## triclinic KAgReBr3Cl3 [P1]
r2SCANh results
remark: doubtful: it includes the strain energy of another functional's geometry
enthalpy of mixing ΔH_mix from the P312 end members KAgReCl6 and KAgReBr6: -2.053 meV/atom